DFT results

zinc-blende GaAs in F-43m by G0W0@r2SCAN (with r2SCAN's spin-orbit coupling added) => theoretical E_g,dir − E_g (G0W0+SOC) 0.00 eV